With r2SCAN+rVV10+SOC, we obtain for Ga substituting for Sc (site 2 of 2) in Sc2AlN3 (Pmmn) (1 in 16) a substitution energy of 4.07 eV. Calculations on ordered Hf₀.₅Zr₀.₅SiC₂ (#156) with DFT-HSE06 yield an onset of strong absorption (10 per μm) of 1.578 eV, a reflectance at 589 nm of 36.21 %, a refractive index at 589 nm of 3.379, an extinction coefficient at 589 nm of 1.419, a refractive index at 193 nm of 2.789 and an extinction coefficient at 193 nm of 2.040. Calculations on a neutral Pd-on-Al antisite (12-fold site) in CaPd4Al6 (P-6m2) (33-atom cell, from the pure elements) with TM (remark: doubtful: it includes the strain energy of another functional's geometry) yield a formation energy of 0.44 eV. Calculations on CdHg₂Se₃ (#36) with PET-OMAD-S+D3(BJ) (machine-learned potential) yield a volume of 27.6 Å³/atom. With DFT-PBEsol, we obtain for a neutral S vacancy (site 6 of 6) in Cd7HgS6Te2 (P3m1) (48-atom cell, from the pure elements) a formation energy of 2.29 eV. With DFT-HSE06, we obtain for a neutral carbon-on-arsenic antisite defect in Ti₄C₂AsP (#187) (periodic cell with 32 atoms) a density of states within about 0.4 eV of the Fermi level of 0.416 states/eV per atom. With HISS, we obtain for Sr₂LaCu₉ (#12) a density of states within about 0.4 eV of the Fermi level of 0.398 states/eV per atom. Calculations on PbSn3Te2Se2 (Cmmm) with WC yield a shear modulus (Hill average) of 30.02 GPa, a Young's modulus (Hill average) of 75.61 GPa, a Poisson's ratio (Hill average) of 0.260, a longitudinal speed of sound in a polycrystal of 3.696 km/s, a transverse speed of sound in a polycrystal of 2.106 km/s and an elastic Debye temperature of 224.4 K. Calculations on gallium-site zinc (4-fold site) in Y₂PdGa₂ (#12) (Zn doping level: 8.33%) with SOGGA11 yield a density of states within about 0.4 eV of the Fermi level of 0.682 states/eV per atom. Calculations on the (110) surface of Mg3ScNi4 (P4/mmm) (6.5 Å film) with r2SCAN+rVV10 yield a work function of 4.15 eV. With DFT-r2SCAN, we obtain for SnGe₂STe₂ (#6) a lattice constant a of 7.531 Å, a lattice constant b of 4.130 Å and a lattice constant c of 11.03 Å. With DFT-r2SCAN, we obtain for the (1 1 0) cubic elpasolite Cs₂KInCl₆ surface (d_slab = 7.7 Å) a surface energy of 0.18 J/m2. Calculations on oxygen-site nitrogen in ordered K₀.₂₅Li₀.₇₅TaO₃ (#204) (sublattice concentration 1/24) with DFT-r2SCAN yield a computed widest gap near the Fermi level of 1.288 eV and a computed gap between filled and empty levels of 0.760 eV. With PBEsol+DMFT, we obtain for the (0001) Fe₄CoAl₂ surface (#166) (d_slab = 11.5 Å) a largest lasting moment of a d shell in the paramagnet of 2.481 μB and a largest instantaneous moment of a d shell of 2.716 μB. Calculations on the (0 1 0) YScFe₂CGe₂ surface (#8) (d_slab = 3.9 Å) with MACE-MPA-0 (machine-learned potential) yield a surface energy of 1.55 J/m2. With SevenNet-l3i5 (machine-learned potential), we obtain for ScBi3O6 (P21/c) a shear modulus (Hill average) of 47.39 GPa, a Young's modulus (Hill average) of 125.2 GPa, a Poisson's ratio (Hill average) of 0.321, a longitudinal speed of sound in a polycrystal of 4.583 km/s, a transverse speed of sound in a polycrystal of 2.354 km/s and an elastic Debye temperature of 318.9 K. With HSEsol, we obtain for the (112̄0) ordered CdS₀.₂Te₀.₈ surface (#160) (d_slab = 9.0 Å) a computed band gap of 2.11 eV. Calculations on Ti₂Ir₃Sn₂ (#160) with PET-OMat-S (machine-learned potential) yield a volume of 17.6 Å³/atom. Calculations on Co3Ni (R-3m) with MEAM (force field) (remark: without LO-TO splitting) yield a highest zone-center phonon of 295 cm-1. With HSE12s, we obtain for the (100) surface of LaRhGa (P4/nmm) (4.3 Å film) a work function of 3.34 eV. With DFT-PBEsol, we obtain for As substituting for Sn (next to 2 Si and 2 Sn) in Sn2GeSi11 (P1) (1 in 4) a substitution energy of -0.20 eV. Calculations on the (1 0 0) rutile CrO₂ surface (#136) (d_slab = 11.0 Å) with DFT-r2SCAN yield a magnetic moment of 0.67 μB/atom. With Stillinger-Weber (force field), we obtain for the (1 0 0) ordered Hg₀.₅Zn₀.₅Te surface (#31) (d_slab = 8.9 Å) a surface energy of 0.55 J/m2. Calculations on Y₃Co₂Ni (#123) with DFT-PBEsol yield an elastic constant C13 of 67.41 GPa, an elastic constant C33 of 164.5 GPa, an elastic constant C44 of 36.78 GPa, a largest spin moment on one atom of 0.640 μB, a Poisson's ratio (Hill average) of 0.303 and a longitudinal speed of sound in a polycrystal of 4.689 km/s. With PET-MAD-S 1.6 (machine-learned potential), we obtain for SrMgAl₃Si (#156) a volume of 21.5 Å³/atom. Calculations on niobium-site lead in wolframite-type ScNbO₄ (sublattice concentration 1/4) with DFT-PBEsol yield a net spin moment of the cell of 1 μB and a largest spin moment on one atom of 0.120 μB. With DFT-r2SCAN, we obtain for BaMg5Al2 (Immm) a formation energy of -0.11 eV/atom. With AM05, we obtain for oxygen-site chlorine (site 3 of 3) in La₂CrO₆ (#15) (sublattice concentration 1/24) a net spin moment of the cell of 0.999 μB and a largest spin moment on one atom of 0.735 μB. Calculations on the neutral yttrium vacancy in Mg₃Y (#221) (periodic cell with 32 atoms) with HSE03 (remark: doubtful) yield a density of states within about 0.4 eV of the Fermi level of 0.710 states/eV per atom. With DFT-HSE06, we obtain for the (0 0 1) LaAsP surface (#14) (d_slab = 10.1 Å) a computed smallest direct gap of 1.017 eV. With WC, we obtain for a neutral S vacancy (site 4 of 5) in CdZn5S5Se (Cm) (36-atom cell, from the pure elements) (remark: doubtful: it includes the strain energy of another functional's geometry) a formation energy of 4.04 eV. Calculations on nickel-site gold in MgNiSi (#129) (sublattice concentration 1/8) with MS-PBEl (remark: doubtful: it includes the strain energy of another functional's geometry) yield a substitution energy of 0.71 eV.